Simulation summary

Compound	System	Theory	Remark	Result
clean cobalt (0001) surface	reaction Ti(NMe2)4 → C8H23N4Ti* + H* (by C-H scission; Ti(NMe2)4 = tetrakis(dimethylamido)titanium), lateral cell area: 0.84 nm²	r²SCAN+rVV10	crowded by its periodic images	q_Bader of the reacting Co atom at the transition state 0.06 e; q_Bader of the reacting C atom at the transition state 0.22 e; q_Bader of the reacting H atom at the transition state -0.12 e
α-cristobalite SiO2(101) surface with 4.9 NH2/nm²	band of the rock of NH2 bonded to Si (mixed with the motion of the slab's own bonds; Si-N stretch of NH2 bonded to Si; 9 modes per cell), lateral cell size 1.6 nm²	r²SCAN+rVV10	not checked against measurements; one of several forms of this termination	surface-normal component of the infrared intensity per cell 430 km/mol